Computed values

## amorphous SiO2 with 4.1 OH/nm², reaction [C6H4N3]* + Mo(CO)6 → [C6H4N3]Mo(CO)5* + CO at a full inhibitor layer of benzotriazole (bound by benzotriazole + OH* → C6H4N3* + H2O; 2.1 per nm²), less one molecule per cell,, 1.45 nm² cell
HSE06-D3(BJ)//r2SCAN+rVV10 results
remark: not checked against measurements; from a constrained structure, not a true saddle; one patch of a glass that a learned potential made; the reference layer relaxed to a lower form; the slab has a lower form
transition-state energy referenced to the reactants at infinite separation: 0.86 eV
Ea from the adsorbed state: 1.52 eV

## bare tungsten(110), reaction Mo(NMe2)4 → Mo(NMe2)3* + NMe2* (Mo(NMe2)4 = tetrakis(dimethylamido)molybdenum) at a full inhibitor layer of butanethiol (bound by BuSH → C4H9* + S* + ½ H2; 2.7 per nm²), 1.48 nm² cell
rev-vdW-DF2//r2SCAN+rVV10 results
remark: not checked against measurements; an unconfirmed saddle; the inhibitors move aside, over an unknown barrier
transition-state energy referenced to the reactants at infinite separation: 0.81 eV
Ea from the adsorbed state: 1.69 eV
ΔETS, inhibited minus uninhibited surface, each at its best site: 5.04 eV

## amorphous Al2O3 with 7.2 OH per nm², reaction Si(nPr)Cl3 → SiC3H7Cl2* + Cl* (Si(nPr)Cl3 = trichloro(propyl)silane), 1.11 nm² cell
HSE06-D3(BJ)//r2SCAN+rVV10 results
remark: r2SCAN+rVV10 missed its lab check on barriers; one patch of a glass that a learned potential made; the slab has a lower form
transition-state energy referenced to the reactants at infinite separation: -0.50 eV

## hydroxylated monoclinic ZrO2(-111), with 4.5 bridging OH per nm², reaction MoOF4 → MoOF3* + F*, 1.33 nm² cell
r2SCAN+rVV10 results
remark: this method missed its lab check on barriers
transition-state energy referenced to the reactants at infinite separation: -1.66 eV